DFT results

Within r2SCAN, Sn4Sb3 (space group C2/m) is found to have a phonon-limited electrical resistivity at 300 K in the lowest-resistivity direction of 15.40 μΩ·cm, a ratio of the largest to the smallest principal resistivity of 1.96, a phonon-limited resistivity at 77 K from the Ziman formula (r2SCAN) of 4.78 μΩ·cm, a temperature coefficient of resistivity (TCR) due to electron-phonon scattering at 300 K, calculated with r2SCAN of 0.342 % per K, an electron transport lifetime τ_tr at 300 K (Drude model, r2SCAN) of 4.8 fs and a plasma energy ħω_p (r2SCAN) of 6.76 eV. Ba2P (space group R-3m) was studied in PBEsol, where its phonon-limited electrical resistivity at 300 K in the lowest-resistivity direction equals 19.71 μΩ·cm, its ratio of the largest to the smallest principal resistivity equals 5.65, its phonon-limited electrical resistivity at 77 K from the Ziman formula equals 5.05 μΩ·cm, its temperature coefficient of the phonon-limited resistivity at 300 K equals 0.35 % per K, its Drude relaxation time at 300 K equals 51.7 fs and its DFT-PBEsol intraband plasma frequency equals 1.87 eV. Within PBEsol, thorium dichloride (ThCl2) (space group P-3m1) is found to have a phonon-limited electrical resistivity at 300 K in the lowest-resistivity direction of 17.82 μΩ·cm, a ratio of the largest to the smallest principal resistivity of 229.07, a phonon-limited electrical resistivity at 77 K from the Ziman formula of 4.98 μΩ·cm, a temperature coefficient of the phonon-limited resistivity at 300 K of 0.35 % per K, a Drude relaxation time at 300 K of 18.0 fs and a DFT-PBEsol intraband plasma frequency of 3.19 eV. Within PBEsol, Ti2ReB2 (space group P4/mbm) is found to have a phonon-limited electrical resistivity at 300 K in the lowest-resistivity direction of 5.43 μΩ·cm, a ratio of the largest to the smallest principal resistivity of 3.11, a phonon-limited electrical resistivity at 77 K from the Ziman formula of 0.50 μΩ·cm, a temperature coefficient of the phonon-limited resistivity at 300 K of 0.468 % per K, a Drude relaxation time at 300 K of 31.0 fs and a DFT-PBEsol intraband plasma frequency of 3.99 eV. MAX-phase Ti2GaN was studied in PBEsol, where its phonon-limited electrical resistivity at 300 K in the lowest-resistivity direction equals 20.16 μΩ·cm, its ratio of the largest to the smallest principal resistivity equals 1.06, its phonon-limited electrical resistivity at 77 K from the Ziman formula equals 1.90 μΩ·cm, its temperature coefficient of the phonon-limited resistivity at 300 K equals 0.43 % per K, its Drude relaxation time at 300 K equals 18.1 fs and its DFT-PBEsol intraband plasma frequency equals 3.63 eV. Zr2Si3Te (space group Cmcm) was studied in r2SCAN, where its phonon-limited electrical resistivity at 300 K in the lowest-resistivity direction equals 23.28 μΩ·cm, its ratio of the largest to the smallest principal resistivity equals 10.37, its phonon-limited resistivity at 77 K from the Ziman formula (r2SCAN) equals 3.20 μΩ·cm, its temperature coefficient of resistivity (TCR) due to electron-phonon scattering at 300 K, calculated with r2SCAN equals 0.403 % per K, its electron transport lifetime τ_tr at 300 K (Drude model, r2SCAN) equals 22.3 fs and its plasma energy ħω_p (r2SCAN) equals 2.55 eV. Within PBEsol, Y2NH2 (space group P-3m1) is found to have a phonon-limited electrical resistivity at 300 K in the lowest-resistivity direction of 23.81 μΩ·cm, a ratio of the largest to the smallest principal resistivity of 1.12, a phonon-limited electrical resistivity at 77 K from the Ziman formula of 2.43 μΩ·cm, a temperature coefficient of the phonon-limited resistivity at 300 K of 0.434 % per K, a Drude relaxation time at 300 K of 13.8 fs and a DFT-PBEsol intraband plasma frequency of 3.71 eV. Within PBEsol, ZrRuSb (space group F-43m) is found to have a phonon-limited electrical resistivity at 300 K in the lowest-resistivity direction of 55.84 μΩ·cm, a ratio of the largest to the smallest principal resistivity of 1.00, a phonon-limited electrical resistivity at 77 K from the Ziman formula of 9.16 μΩ·cm, a temperature coefficient of the phonon-limited resistivity at 300 K of 0.36 % per K, a Drude relaxation time at 300 K of 5.3 fs and a DFT-PBEsol intraband plasma frequency of 4.08 eV. Within PBEsol, ScIrBi (space group F-43m) is found to have a phonon-limited electrical resistivity at 300 K in the lowest-resistivity direction of 28.95 μΩ·cm, a ratio of the largest to the smallest principal resistivity of 1.00, a phonon-limited electrical resistivity at 77 K from the Ziman formula of 5.22 μΩ·cm, a temperature coefficient of the phonon-limited resistivity at 300 K of 0.35 % per K, a Drude relaxation time at 300 K of 9.2 fs and a DFT-PBEsol intraband plasma frequency of 4.28 eV. TiRuB (space group P-62m) was studied in PBEsol, where its phonon-limited electrical resistivity at 300 K in the lowest-resistivity direction equals 42.45 μΩ·cm, its ratio of the largest to the smallest principal resistivity equals 2.01, its phonon-limited electrical resistivity at 77 K from the Ziman formula equals 3.04 μΩ·cm, its temperature coefficient of the phonon-limited resistivity at 300 K equals 0.46 % per K, its Drude relaxation time at 300 K equals 12.0 fs and its DFT-PBEsol intraband plasma frequency equals 2.53 eV. BaSrPt2 (space group Pmma) was studied in PBEsol, where its phonon-limited electrical resistivity at 300 K in the lowest-resistivity direction equals 23.49 μΩ·cm, its ratio of the largest to the smallest principal resistivity equals 2.33, its phonon-limited electrical resistivity at 77 K from the Ziman formula equals 7.49 μΩ·cm, its temperature coefficient of the phonon-limited resistivity at 300 K equals 0.34 % per K, its Drude relaxation time at 300 K equals 24.9 fs and its DFT-PBEsol intraband plasma frequency equals 2.42 eV. Within r2SCAN, LiPt2Ag2 (space group R-3m) is found to have a phonon-limited electrical resistivity at 300 K in the lowest-resistivity direction of 3.26 μΩ·cm, a ratio of the largest to the smallest principal resistivity of 5.11, a phonon-limited resistivity at 77 K from the Ziman formula (r2SCAN) of 0.81 μΩ·cm, a temperature coefficient of resistivity (TCR) due to electron-phonon scattering at 300 K, calculated with r2SCAN of 0.354 % per K, an electron transport lifetime τ_tr at 300 K (Drude model, r2SCAN) of 23.3 fs and a plasma energy ħω_p (r2SCAN) of 6.87 eV. HfSiAs (space group P4/nmm) was studied in PBEsol, where its phonon-limited electrical resistivity at 300 K in the lowest-resistivity direction equals 12.29 μΩ·cm, its ratio of the largest to the smallest principal resistivity equals 4.62, its phonon-limited electrical resistivity at 77 K from the Ziman formula equals 2.21 μΩ·cm, its temperature coefficient of the phonon-limited resistivity at 300 K equals 0.38 % per K, its Drude relaxation time at 300 K equals 11.2 fs and its DFT-PBEsol intraband plasma frequency equals 5.13 eV. Within PBEsol, α-tungsten disilicide is found to have a phonon-limited electrical resistivity at 300 K in the lowest-resistivity direction of 8.39 μΩ·cm, a ratio of the largest to the smallest principal resistivity of 1.48 and a square-wire resistivity ρ (w = 8 nm, T = 300 K) of 20.8 μΩ·cm. Within PBEsol, MgRh4Al3 (space group Im-3m) is found to have a phonon-limited electrical resistivity at 300 K in the lowest-resistivity direction of 2.97 μΩ·cm, a ratio of the largest to the smallest principal resistivity of 1.00, a phonon-limited electrical resistivity at 77 K from the Ziman formula of 0.33 μΩ·cm, a temperature coefficient of the phonon-limited resistivity at 300 K of 0.39 % per K, a Drude relaxation time at 300 K of 68.9 fs and a DFT-PBEsol intraband plasma frequency of 4.89 eV. Within PBEsol, CaTaN2 (space group R-3m) is found to have a phonon-limited electrical resistivity at 300 K in the lowest-resistivity direction of 34.21 μΩ·cm, a ratio of the largest to the smallest principal resistivity of 1.74, a phonon-limited electrical resistivity at 77 K from the Ziman formula of 5.57 μΩ·cm, a temperature coefficient of the phonon-limited resistivity at 300 K of 0.41 % per K, a Drude relaxation time at 300 K of 4.1 fs and a DFT-PBEsol intraband plasma frequency of 5.45 eV. Within r2SCAN, LaBr (space group P63/mmc) is found to have a phonon-limited electrical resistivity at 300 K in the lowest-resistivity direction of 16.91 μΩ·cm, a ratio of the largest to the smallest principal resistivity of 20.44, a phonon-limited resistivity at 77 K from the Ziman formula (r2SCAN) of 4.93 μΩ·cm, a temperature coefficient of resistivity (TCR) due to electron-phonon scattering at 300 K, calculated with r2SCAN of 0.346 % per K, an electron transport lifetime τ_tr at 300 K (Drude model, r2SCAN) of 18.1 fs and a plasma energy ħω_p (r2SCAN) of 3.30 eV. melonite (nickel ditelluride) was studied in r2SCAN, where its phonon-limited electrical resistivity at 300 K in the lowest-resistivity direction equals 25.40 μΩ·cm, its ratio of the largest to the smallest principal resistivity equals 1.08, its phonon-limited resistivity at 77 K from the Ziman formula (r2SCAN) equals 5.22 μΩ·cm, its temperature coefficient of resistivity (TCR) due to electron-phonon scattering at 300 K, calculated with r2SCAN equals 0.347 % per K, its electron transport lifetime τ_tr at 300 K (Drude model, r2SCAN) equals 8.6 fs and its plasma energy ħω_p (r2SCAN) equals 4.68 eV. KCu2Si (space group R-3m) was studied in PBEsol, where its phonon-limited electrical resistivity at 300 K in the lowest-resistivity direction equals 10.52 μΩ·cm, its ratio of the largest to the smallest principal resistivity equals 36.54, its phonon-limited electrical resistivity at 77 K from the Ziman formula equals 2.95 μΩ·cm, its temperature coefficient of the phonon-limited resistivity at 300 K equals 0.36 % per K, its Drude relaxation time at 300 K equals 11.0 fs and its DFT-PBEsol intraband plasma frequency equals 5.34 eV. Within PBEsol, LiLaSb2 (space group I4/mmm) is found to have a phonon-limited electrical resistivity at 300 K in the lowest-resistivity direction of 25.64 μΩ·cm, a ratio of the largest to the smallest principal resistivity of 11.99, a phonon-limited electrical resistivity at 77 K from the Ziman formula of 7.43 μΩ·cm, a temperature coefficient of the phonon-limited resistivity at 300 K of 0.348 % per K, a Drude relaxation time at 300 K of 11.0 fs and a DFT-PBEsol intraband plasma frequency of 3.47 eV. Within PBEsol, Ti2B2O (space group R-3m) is found to have a phonon-limited electrical resistivity at 300 K in the lowest-resistivity direction of 12.19 μΩ·cm, a ratio of the largest to the smallest principal resistivity of 2.02, a phonon-limited electrical resistivity at 77 K from the Ziman formula of 0.64 μΩ·cm, a temperature coefficient of the phonon-limited resistivity at 300 K of 0.46 % per K, a Drude relaxation time at 300 K of 17.0 fs and a DFT-PBEsol intraband plasma frequency of 4.43 eV. Within PBEsol, NbRh3 (space group Pm-3m) is found to have a phonon-limited electrical resistivity at 300 K in the lowest-resistivity direction of 8.11 μΩ·cm, a ratio of the largest to the smallest principal resistivity of 1.00, a phonon-limited electrical resistivity at 77 K from the Ziman formula of 0.98 μΩ·cm, a temperature coefficient of the phonon-limited resistivity at 300 K of 0.37 % per K, a Drude relaxation time at 300 K of 18.3 fs and a DFT-PBEsol intraband plasma frequency of 5.74 eV. YIrP (space group I41md) was studied in PBEsol, where its phonon-limited electrical resistivity at 300 K in the lowest-resistivity direction equals 59.38 μΩ·cm, its ratio of the largest to the smallest principal resistivity equals 1.85 and its square-wire resistivity ρ (w = 8 nm, T = 300 K) equals 72.3 μΩ·cm. Within PBEsol, Y2PoS (space group R-3m) is found to have a phonon-limited electrical resistivity at 300 K in the lowest-resistivity direction of 43.07 μΩ·cm, a ratio of the largest to the smallest principal resistivity of 4.57, a phonon-limited electrical resistivity at 77 K from the Ziman formula of 9.87 μΩ·cm, a temperature coefficient of the phonon-limited resistivity at 300 K of 0.36 % per K, a Drude relaxation time at 300 K of 32.9 fs and a DFT-PBEsol intraband plasma frequency of 1.60 eV. Within PBEsol, Mg6RhCd2 (space group P-62m) is found to have a phonon-limited electrical resistivity at 300 K in the lowest-resistivity direction of 9.14 μΩ·cm, a ratio of the largest to the smallest principal resistivity of 1.42, a phonon-limited electrical resistivity at 77 K from the Ziman formula of 1.83 μΩ·cm, a temperature coefficient of the phonon-limited resistivity at 300 K of 0.36 % per K, a Drude relaxation time at 300 K of 14.5 fs and a DFT-PBEsol intraband plasma frequency of 5.76 eV. Within PBEsol, half-Heusler MgNiBi is found to have a phonon-limited electrical resistivity at 300 K in the lowest-resistivity direction of 9.82 μΩ·cm, a ratio of the largest to the smallest principal resistivity of 1.00, a phonon-limited electrical resistivity at 77 K from the Ziman formula of 1.66 μΩ·cm, a temperature coefficient of the phonon-limited resistivity at 300 K of 0.36 % per K, a Drude relaxation time at 300 K of 15.7 fs and a DFT-PBEsol intraband plasma frequency of 5.63 eV. Within PBEsol, Ca2Cu2I (space group P-6m2) is found to have a phonon-limited electrical resistivity at 300 K in the lowest-resistivity direction of 11.82 μΩ·cm, a ratio of the largest to the smallest principal resistivity of 74.38 and a square-wire resistivity ρ (w = 8 nm, T = 300 K) of 20.9 μΩ·cm. Within PBEsol, Pt4Zn3Ge5 (space group P-43m) is found to have a phonon-limited electrical resistivity at 300 K in the lowest-resistivity direction of 28.87 μΩ·cm, a ratio of the largest to the smallest principal resistivity of 1.00, a phonon-limited electrical resistivity at 77 K from the Ziman formula of 6.04 μΩ·cm, a temperature coefficient of the phonon-limited resistivity at 300 K of 0.345 % per K, a Drude relaxation time at 300 K of 5.8 fs and a DFT-PBEsol intraband plasma frequency of 5.43 eV. NaCa2N (space group P63/mmc) was studied in r2SCAN, where its phonon-limited electrical resistivity at 300 K in the lowest-resistivity direction equals 5.18 μΩ·cm, its ratio of the largest to the smallest principal resistivity equals 33.15, its phonon-limited resistivity at 77 K from the Ziman formula (r2SCAN) equals 1.09 μΩ·cm, its temperature coefficient of resistivity (TCR) due to electron-phonon scattering at 300 K, calculated with r2SCAN equals 0.38 % per K, its electron transport lifetime τ_tr at 300 K (Drude model, r2SCAN) equals 46.8 fs and its plasma energy ħω_p (r2SCAN) equals 3.70 eV. Within PBEsol, BaPd3Zn2 (space group P6/mmm) is found to have a phonon-limited electrical resistivity at 300 K in the lowest-resistivity direction of 4.64 μΩ·cm, a ratio of the largest to the smallest principal resistivity of 4.04, a phonon-limited electrical resistivity at 77 K from the Ziman formula of 1.79 μΩ·cm, a temperature coefficient of the phonon-limited resistivity at 300 K of 0.349 % per K, a Drude relaxation time at 300 K of 22.1 fs and a DFT-PBEsol intraband plasma frequency of 4.88 eV. Within PBEsol, Fe6GeSi (space group Fm-3m) is found to have a phonon-limited electrical resistivity at 300 K in the lowest-resistivity direction of 27.49 μΩ·cm, an average current spin polarisation with electron–phonon scattering alone of 35 %, a magnitude of the mean phonon-limited current spin polarization of 35 % and a phonon-limited current spin polarization P, maximized over direction of 35 %. Mg3Au2Bi (space group P4/mmm) was studied in PBEsol, where its phonon-limited electrical resistivity at 300 K in the lowest-resistivity direction equals 9.67 μΩ·cm, its ratio of the largest to the smallest principal resistivity equals 1.75, its phonon-limited electrical resistivity at 77 K from the Ziman formula equals 2.57 μΩ·cm, its temperature coefficient of the phonon-limited resistivity at 300 K equals 0.34 % per K, its Drude relaxation time at 300 K equals 7.4 fs and its DFT-PBEsol intraband plasma frequency equals 7.64 eV.